Calculated properties

MgSr (space group Cmmm, orthorhombic) / DFT-r2SCAN / density ρ: 2.516 g cm⁻³ / mean nearest-neighbor separation: 3.631 Å / average bond length from Sr to its 12 closest atoms: 3.817 Å / average bond length from Mg to its 12 closest atoms: 3.817 Å
C3NZr4 (space group R-3m, rhombohedral) / DFT-PBE / cell parameter a: 3.316 Å / length of lattice vector c: 32.42 Å / density ρ: 6.695 g cm⁻³ / mean nearest-neighbor separation: 2.319 Å / shortest interatomic distance d_min: 2.295 Å
fcc cadmium, (111) slab, 17.7 Å slab / DFT-PBE / electronic DOS in a window of about ±0.2 eV centered on the Fermi energy: 0.330 states/eV per atom
CdTe2Zn (space group P3m1, trigonal), (11-20) slab, 9.0 Å slab / HSE06@PBE / calculated bandgap: 2.40 eV
Si4TiV (space group Amm2, orthorhombic), (010) slab, 6.9 Å slab / DFT-PBEsol / work function: 4.56 eV
orthorhombic nickel germanide, (010) slab, 6.9 Å slab / RPBE / surface energy σ: 1.34 J/m^2
N5Nb3V2 (space group Amm2, orthorhombic), (010) slab, 21.4 Å slab / DFT-PBEsol / mean nearest-neighbor separation: 2.111 Å / separation of the film's two opposite outermost atomic planes: 19.86 Å / shortest interatomic distance d_min: 2.034 Å
gallium arsenide (GaAs), (110) slab, 8.1 Å slab / PET-OMAD-S (machine-learned potential) / surface energy σ: 0.64 J/m^2; vs expt.: surface energy 0.86 J/m² (zinc-blende, (110) face)